| Compound | Symmetry | System | lab value | Theory | Result |
|---|---|---|---|---|---|
| Br5 Cs2 Li2 Na1 | P1 | - | - | TASK | calculated minimum direct band gap 7.472 eV |
| As1 Co1 Zr1 | P4/nmm | - | - | r²SCAN | V/N 17.7 A^3/atom |
| HgZnS2 | P63mc | - | - | HSE06 | calculated band gap E_g 1.20 eV |
| Sr6TaS8 | Fm-3m | - | - | SOGGA | E_f -1.83 eV atom⁻¹ |
| Ni3Sn4 | C2/m | - | band gap = 0 eV (metallic, no gap) | r2SCAN+rVV10 | calculated band gap E_g 0.00 eV |
| Cu1 Ga2 Te4 | I4̄2m | started as I-42m | - | PET-OMAD-S (machine-learned potential) | elastic stiffness coefficient c44 23.40 GPa; total-energy difference E − E_Fmm2 0.00 meV per atom; Voigt-Reuss-Hill Poisson ratio ν_VRH 0.312; polycrystalline P-wave velocity 3.040 km/s; polycrystalline shear wave velocity 1.588 km/s; Θ_D (elastic) 174.0 K |
| Al2 Co1 Gd1 | Cmmm | - | - | PBEsol | E_f -0.46 eV atom⁻¹ |
| C4 Hf2 Sc1 V1 | P2/m | -4.5% biaxial strain in the (010) plane, other dimensions held | - | r²SCAN | avg. NN distance r_NN 2.127 Å; shortest C nearest-neighbour distance 2.064 Å; longest C bond length in the first coordination shell 2.271 Å |
| Hg2 Se1 Te1 | P4̄m2 | P-4m2 order with 67% unlike pairs | - | r²SCAN | V/N 32.6 A^3/atom |
| Au1 Bi1 Cu1 Sn2 | P3m1 | - | - | PET-OMat-S (machine-learned potential) | modulus of rigidity (Hill average) 12.60 GPa; Young's modulus (Voigt–Reuss–Hill average) 35.12 GPa; elastic stiffness coefficient c11 73.58 GPa; elastic stiffness coefficient c12 50.82 GPa; elastic stiffness coefficient c13 49.08 GPa; elastic stiffness coefficient c33 57.25 GPa |
| C₁₈H₁₄O₂Se₂ | P1̄ | -1.5% biaxial strain in the (010) plane | - | evGW0@r2SCAN | calculated band gap E_g 1.95 eV |
| Li2 Na2 Se1 Te1 | P4mm | - | - | SevenNet-0 (machine-learned potential) | modulus of rigidity (Hill average) 13.24 GPa; Young's modulus (Voigt–Reuss–Hill average) 33.45 GPa; elastic stiffness coefficient c11 45.94 GPa; elastic stiffness coefficient c12 8.00 GPa; elastic stiffness coefficient c13 16.01 GPa; elastic stiffness coefficient c33 40.41 GPa |